crystal, symmetry, theory, result, expt.
AgZnGaS3, Cm, r2SCAN+rVV10, density ρ 4.56 g cm⁻³; decomposition energy (negative if stable) 22 meV atom⁻¹; atomisation energy per atom 3.57 eV per atom, -
Ra2IrO5, Pnma, r2SCAN+rVV10, density ρ 9.57 g cm⁻³; decomposition energy (negative if stable) -23 meV atom⁻¹; atomisation energy per atom 5.19 eV per atom, -
NaRhCd3, Cmmm, DFT (r2SCAN), density ρ 6.62 g cm⁻³; atomisation energy per atom 1.99 eV per atom; electronic DOS g(EF) 0.476 per eV per atom, -
NaCaP, F-43m, DFT (r2SCAN), density ρ 2.02 g cm⁻³; decomposition energy (negative if stable) -46 meV atom⁻¹; atomisation energy per atom 3.18 eV per atom, -
Cs3AsS4, I-43m, r2SCAN+rVV10, density ρ 3.54 g cm⁻³; decomposition energy (negative if stable) 78 meV atom⁻¹; atomisation energy per atom 3.25 eV per atom, -
Pd2S3, Pmmn, rev-vdW-DF2, density ρ 4.95 g cm⁻³; decomposition energy (negative if stable) 108 meV atom⁻¹, -
rosiaite (lead metaantimonate), -, DFT (r2SCAN), density ρ 6.85 g cm⁻³; decomposition energy (negative if stable) -82 meV atom⁻¹; atomisation energy per atom 4.32 eV per atom, -
ZnAlON, Pmc2_1, DFT (r2SCAN), density ρ 4.61 g cm⁻³; decomposition energy (negative if stable) -10 meV atom⁻¹; atomisation energy per atom 4.87 eV per atom, -
Ni5O6, C2/m, DFT (r2SCAN), density ρ 6.21 g cm⁻³; decomposition energy (negative if stable) 44 meV atom⁻¹; atomisation energy per atom 4.77 eV per atom, -
Ga4VO8, C2/m, r2SCAN+U, density ρ 5.31 g cm⁻³; decomposition energy (negative if stable) 0 meV atom⁻¹, -
AlSiCN, P3m1, DFT (r2SCAN), density ρ 3.16 g cm⁻³; atomisation energy per atom 5.63 eV per atom, -
Ba2Cu2VF12, P-1, r2SCAN+U, density ρ 4.94 g cm⁻³; decomposition energy (negative if stable) 7 meV atom⁻¹, -
Li3Ca2Ni3N3, P2/m, DFT (r2SCAN), density ρ 3.59 g cm⁻³; decomposition energy (negative if stable) 43 meV atom⁻¹; atomisation energy per atom 3.92 eV per atom; electronic DOS g(EF) 0.17 per eV per atom, -
NaMg4As3, P4/mmm, DFT (r2SCAN), density ρ 2.94 g cm⁻³; decomposition energy (negative if stable) 99 meV atom⁻¹; atomisation energy per atom 2.76 eV per atom, -
A15 Ti3Ir, -, DFT-PBEsol, density ρ 9.17 g cm⁻³; decomposition energy (negative if stable) -40 meV atom⁻¹; electronic DOS g(EF) 1.47 per eV per atom, -
Sn3S4, C2/m, r2SCAN+rVV10, density ρ 4.75 g cm⁻³; decomposition energy (negative if stable) 90 meV atom⁻¹; atomisation energy per atom 3.68 eV per atom, -
HfTi3N4, Cmmm, DFT (r2SCAN), density ρ 7.80 g cm⁻³; decomposition energy (negative if stable) 31 meV atom⁻¹; atomisation energy per atom 6.85 eV per atom; electronic DOS g(EF) 0.41 per eV per atom, -
mullite-type Bi2Fe2Al2O9, -, r2SCAN+U, density ρ 6.20 g cm⁻³; decomposition energy (negative if stable) 19 meV atom⁻¹, -
TiPtSi, Pnma, DFT (r2SCAN), density ρ 10.17 g cm⁻³; decomposition energy (negative if stable) -128 meV atom⁻¹; atomisation energy per atom 6.08 eV per atom; electronic DOS g(EF) 0.14 per eV per atom, -
Heusler Co2MnGa, Fm-3m, DFT (r2SCAN), density ρ 8.80 g cm⁻³; decomposition energy (negative if stable) 1 meV atom⁻¹; atomisation energy per atom 4.10 eV per atom; electronic DOS g(EF) 0.60 per eV per atom, -
SrIBr2, C2/m, r2SCAN+rVV10, density ρ 3.75 g cm⁻³; decomposition energy (negative if stable) 71 meV atom⁻¹; atomisation energy per atom 3.34 eV per atom, -
In2GeSe, I-42d, r2SCAN+rVV10, density ρ 5.42 g cm⁻³; decomposition energy (negative if stable) 15 meV atom⁻¹; atomisation energy per atom 3.33 eV per atom, -
YMn2Si2, I4/mmm, DFT (r2SCAN), density ρ 5.36 g cm⁻³; decomposition energy (negative if stable) -49 meV atom⁻¹; atomisation energy per atom 4.61 eV per atom; electronic DOS g(EF) 0.38 per eV per atom, "density = 5.18 g/cm³ (ThCr2Si2 type, powder, 293 K, from lattice constants, neutron diffraction)"
Li4ZrNbTe2O12, P1, DFT (r2SCAN), density ρ 5.11 g cm⁻³; decomposition energy (negative if stable) 61 meV atom⁻¹; atomisation energy per atom 5.02 eV per atom; electronic DOS g(EF) 0.12 per eV per atom, -